## Mg2ZrTiO6 (P21/c)
DFT-HSE06 results
formation enthalpy: -3.07 eV per atom

## trigonal Sn$_2$NbS$_6$ (P-31m)
mBEEF results
remark: doubtful: it includes the strain energy of another functional's geometry
formation enthalpy: -0.57 eV per atom